[r2SCAN] Hg3O2Cl2 in P21/c: bulk over shear modulus = 4.23, longitudinal sound speed = 3.07 km/s, transverse sound speed = 1.30 km/s, mean sound speed = 1.47 km/s, Debye temperature = 162 K, minimum lattice thermal conductivity = 0.43 W/(m K)
[r²SCAN+U] MoGaMnO6 in P4_2nm: electron effective mass = 2.80 electron masses
[r²SCAN+rVV10] PuKTeCl2 in Cmcm: calculated band gap = 0.00 eV
[r²SCAN+rVV10] C14H13N5O5 in P-1: distance to the next valence band = 0.05 eV
[r2SCAN] PdPbF4 in I4/mcm: electron density of states mass = 2.2 m_e, effective density of conduction states at 300 K = 8.2e+19 per cm³, distance to the next conduction band = 0.00 eV, hole mass = 4.5 m_e, hole density of states mass = 3.7 m_e, effective density of valence states at 300 K = 1.8e+20 per cm³
[r²SCAN+rVV10] ScK2HBr6 in P-1: mean Bader basin volume (K) = 22.2 Å³, mean Bader basin volume (Sc) = 10.3 Å³, mean Bader basin volume (H) = 3.5 Å³, mean Bader basin volume (Br) = 39.7 Å³
[r²SCAN+rVV10] Cs3ZnBr5 in I4/mcm: hole mass (in the ab plane) = 3.8 m_e, hole mass (along c) = 8.1 m_e
[r2SCAN] In2PtPd3Y2 in P3m1: electrons per atom (filled shells, In 5s) = 1.2, band centre from the Fermi level (filled shells, In 5s) = -6.07 eV, electrons per atom (filled shells, In 5p) = 2.1, band centre from the Fermi level (filled shells, In 5p) = -2.94 eV
[r²SCAN+rVV10] NpK3Cl6 in P2_1/c: nearest neighbours (Np–Cl) = 2.74 Å, nearest neighbours (K–Cl) = 3.03 Å
[r2SCAN] ZnNi2CoSc4 in R-3m: quadrupole coupling size (Ni) = 0.400 MHz, highest NQR line (Ni) = 0.200 MHz, field gradient Vzz (Zn) = -0.94 ×10²¹ V/m², field gradient's asymmetry (Zn) = 0.00, quadrupole coupling size (Zn) = 2.76 MHz, highest NQR line (Zn) = 0.828 MHz
[r2SCAN] triclinic hilgardite (Ca2B5O9Cl·H2O) in P1: electron mass (at 5° from a) = 0.52 m_e, electron mass (at 15° from the normal to the ab plane) = 0.64 m_e, electron mass (at 11° from the normal to the ac plane) = 0.67 m_e
[r2SCAN] Ni2SnAs in Pmmn (remark: metallic, and in good metals electrons carry most of the heat): bulk over shear modulus = 2.63, longitudinal sound speed = 4.97 km/s, transverse sound speed = 2.50 km/s, mean sound speed = 2.80 km/s, Debye temperature = 335 K, minimum lattice thermal conductivity = 0.90 W/(m K)
[r2SCAN] L12 SnPt3 in Pm-3m: elastic constant (C11) = 287 GPa, elastic constant (C12) = 189 GPa, elastic constant (C44) = 76.9 GPa
[r²SCAN+rVV10] AlIn2KCl6 in P-3m1: formation energy = -1.59 eV per atom
[r2SCAN] ZnPt2Sr2 in Immm: formation energy = -0.84 eV per atom
[r2SCAN] ZnRh5Zr2B2 in P4/mbm: field gradient Vzz (Zr) = -4.20 ×10²¹ V/m², field gradient's asymmetry (Zr) = 0.01, quadrupole coupling size (Zr) = 17.9 MHz, highest NQR line (Zr) = 5.36 MHz, field gradient Vzz (Zn) = 1.68 ×10²¹ V/m², field gradient's asymmetry (Zn) = 0.00
[r2SCAN] AlGa2Sc6 in P-62m: permittivity at 633 nm (ε1) = -2.4, permittivity at 633 nm (ε2) = 17
[r²SCAN + spin-orbit coupling] Sr(NH2)2 in I41/amd: valence spin splitting = 0.00 meV, valence spin splitting coefficient α = 0.00 eV Å, conduction spin splitting = 0.00 meV, conduction spin splitting coefficient α = 0.00 eV Å
[r2SCAN] Mg2As in I4/mmm: interband ε2 (0.5 eV) = 0.04, interband ε2 (0.75 eV) = 0.10, interband ε2 (1 eV) = 0.40, interband ε2 (1.25 eV) = 1.4, interband ε2 (1.5 eV) = 4.9, interband ε2 (2 eV) = 14
[r²SCAN+rVV10] C12H11FeNO5S in P-1: field gradient Vzz (N) = -4.95 ×10²¹ V/m², field gradient's asymmetry (N) = 0.10, quadrupole coupling size (N) = 2.45 MHz, highest NQR line (N) = 1.90 MHz, field gradient Vzz (Fe) = -3.05 ×10²¹ V/m², field gradient's asymmetry (Fe) = 0.69
[r2SCAN] BiSrBaSbO6 in P-1: electron density of states mass = 0.42 m_e, effective density of conduction states at 300 K = 6.8e+18 per cm³, distance to the next conduction band = 0.10 eV, hole mass = 0.92 m_e, hole density of states mass = 1.3 m_e, effective density of valence states at 300 K = 3.6e+19 per cm³
[r²SCAN+rVV10 shifted to the HSE06 gap] β-cadmium hydroxide: refractive index at 589 nm (across c) = 1.82, refractive index at 589 nm (along c) = 1.71; vs lab value: refractive index = 1.802 (at 589 nm, in the basal plane), refractive index = 1.7 (at 589 nm, along c)
[r²SCAN + spin-orbit coupling] RhCoY2O6 in P2_1/c: valence spin splitting = 0.00 meV, valence spin splitting coefficient α = 0.00 eV Å, conduction spin splitting = 0.00 meV, conduction spin splitting coefficient α = 0.00 eV Å
[r2SCAN] PdRh3Sc4 in P4/mmm (remark: metallic, and in good metals electrons carry most of the heat): bulk over shear modulus = 2.78, longitudinal sound speed = 5.35 km/s, transverse sound speed = 2.64 km/s, mean sound speed = 2.96 km/s, Debye temperature = 344 K, minimum lattice thermal conductivity = 0.90 W/(m K)